DFT results

Compound, Space group, System, Method, 300 K mobility of holes in the loading direction [cm²/Vs]
GeSi₂, #156, [0001] axis strained uniaxially by -1.2%, PBEsol on HSE06 bands with spin–orbit coupling, 5008